Calculated properties

r²SCAN run on Ge₅SSe₃Te in R3m, no. 160, R3m-type order, 7% pairs of dissimilar atoms finished: ΔE relative to the R3m ordered structure (29% unlike pairs) = 0.664 meV atom⁻¹
SevenNet-l3i5 (machine-learned potential) run on As₃In₇P₄ in R3m, no. 160, R3m-type order, 43% pairs of dissimilar atoms finished: ΔE relative to the R3m ordered structure (29% unlike pairs) = -4.262 meV atom⁻¹